Formula	Symmetry	Case	Functional	Remark	Result
supported W_2 cluster on bare α-MoO3(010)	-	unreacted with the surface	rev-vdW-DF2	the same calculation in r2SCAN+rVV10 missed its lab check; a much lower form may have been missed	energy of the heaped or upright form less the flat-lying form 3.95 eV
RuCl4 + NH3 → RuH(NH2)Cl4 (gas phase, oxidative addition)	-	-	PBE0-D3(BJ) on a saddle from the learned potential OrbMol-v2	not checked against measurements; DFT didn't confirm this saddle; a ground state's spin is unsure	transition-state electronic energy relative to the separated reactants (triplet path) 204.6 kJ/mol
3R-indium(II) selenide	-	W interstitial defect, with the pure elements as reservoirs	HSE06	a lower state may be missing; a hybrid suits this metal reservoir poorly; not checked against measurements	E_form (E_F at midgap) 4.51 eV; defect charge state q (E_F at midgap) 3 e; ΔE_f(q = +3) with the Fermi energy at the VBM 2.78 eV; ΔE_f(q = 0) with the Fermi energy at the VBM 4.82 eV; ΔE_f(q = -1) with the Fermi energy at the VBM 5.90 eV
the reaction Ir(EtCp)(cod)* + O* → Ir(cyclo[CCH2CH2CHCHCH2CH2CH])(EtCp)* + OH* on Ir(111)	-	cod: 1,5-cyclooctadiene	r2SCAN+rVV10//rev-vdW-DF2	this method puts whole depositions too far uphill	reaction energy for separately adsorbed reactants and products -2.71 eV
gas-phase bond fission of AlH(NH2) yielding Al(NH2) + H	-	-	CCSD(T)//ωB97X-D3(BJ)	not checked against measurements	D_0 1.74 eV
α-aluminum(III) oxide	#167	Al vacancy, charge +1, spin 1, about C1 symmetry, nucleus: Al with 6 O at 1.81 to 2.00 Å, 1.93 Å from the atom with the most spin	HSE06	the state is in doubt; the isotropic part lacks core polarization	isotropic hyperfine parameter a for ²⁷Al -10.8 MHz; axial hyperfine coupling constant b of ²⁷Al with A∥ = a + 2b 0.61 MHz
bare TiN(100)	-	reaction MoCl5 → MoCl4* + Cl* (dissociative adsorption), 1.16 nm² cell	r2SCAN+rVV10	-	ZPE correction to the reaction energy, separated reactants → product 0.05 eV
Si-O bond breaking by HF(aq) in SiO2 modeled as a Si(OSiH3)F2-OSiH3 cluster	-	3 further explicit waters, etchant at 1 mol/L, associative path	ωB97M-V/SMD//B3LYP-D4	this method missed its lab check	electronic energy of the post-reactive complex measured from the reactants at infinite separation -39.0 kJ mol⁻¹
amorphous In-Ga-Zn oxide (In:Ga:Zn = 2:1:2)	-	O atom (bonded to 3 In; 3.33 Å from the defect) at interstitial H (charge -1; as a hydroxyl; nearest metals Zn at 2.6 Å, In at 2.7 Å, In at 2.7 Å, Zn at 2.9 Å and In at 2.9 Å)	HSE06 on r2SCAN geometries	such values missed their lab check; a learned potential made the glass; it may ionize in a larger cell; metals trap two of the electrons, and in HSE06 such forms are almost never as stable as charge +1	nuclear quadrupole coupling constant C_Q of ¹⁷O 3.88 MHz
copper	#225	solute Ru on the (111) surface, unreconstructed, with the B step (close-packed, with a triangular microfacet), on the vicinal (332) surface with terraces 11.7 Å wide, one Ru per 7.6 Å of step, with Ru in place of a top-layer Cu atom at the step's foot	RPBE on rescaled PBEsol geometries	relaxed with another moment than this method's	μ(Ru) 0.0 Bohr magnetons
wurtzite-type Al0.67Sc0.33N(0001) capacitor with Al-terminated RhAl(001) electrodes at zero bias	-	8 cation planes thick, ordered alloy with zigzag chains of the rarer cation, CsCl-type RhAl strained to fit the film, abrupt single-domain model	r2SCAN+rVV10	not checked against measurements; the electrode is strained by up to 5.3%	P_z(film center)/P_z(bulk) 106 %
Ca-Ga-Sn compound CaGaSn	#194	r2SCAN structure	HSE06 + Boltzmann transport with a constant relaxation time	the same calculation in r2SCAN missed its lab check on Hall coefficients for a constant mean free path; a component's sign depends on the scattering that is assumed	low-field ordinary Hall constant at 295 K for a field applied along the a direction (positive if hole-like) -9.25 ×10⁻¹⁰ m³/C; ordinary Hall coefficient R_0 in the low-field limit (T = 295 K, H ∥ c, negative for electrons) 1.81 ×10⁻¹⁰ m³/C; direction-averaged ordinary low-field Hall coefficient R_H at 295 K (negative for electrons) -5.57 ×10⁻¹⁰ m³/C
hafnium(IV) silicate	#141	vacancy-vacancy pair (V_Hf–V_O), in its lowest form at each charge	DD-r2SCAN	not checked against measurements	Ω_rel at q = 0 5.0 Å³; formation energy sensitivity to equibiaxial tensile strain in the (001) plane for the defect with charge 0, ∂E_form/∂ε -30 meV/%; strain derivative of the defect formation energy for uniaxial stress along [100] (tensile strain positive), charge state 0, minimum over defect orientations -127 meV/%; highest slope of formation energy vs. tensile strain among defect orientations, uniaxial stress along [100], charge 0 99 meV/%
gaseous TaCl2(NMe2)	-	name: dichloro(dimethylamido)tantalum	binary-encounter-Bethe (BEB) theory on Hartree-Fock orbitals with an ωB97M-V threshold	not checked against measurements; Hartree-Fock's electronic state may differ from DFT's; a ground state's spin is unsure; spin-contaminated	maximum total ionisation cross section by electron impact 18.7 Å²; electron energy at which the ionization cross section peaks 71 eV
(21-30)-plane 180° domain wall of wz-AlN	-	an IDB* with a kink every 2½ cells, whose step moves those kinks, at -3% biaxial strain across the polar axis	r2SCAN+rVV10	this method missed its lab check	dilation across the domain wall 3 pm
B31 nickel monosilicide	-	He interstitial defect, in the lowest form on its migration path	RPBE	not checked against measurements	lowest eigenvalue of the elastic dipole tensor (positive for lattice expansion) 6.4 eV; second-largest principal component of the elastic dipole tensor (positive if the defect expands the lattice) 8.2 eV; highest principal component of the elastic dipole tensor, P_max (positive for expansion of the host) 8.3 eV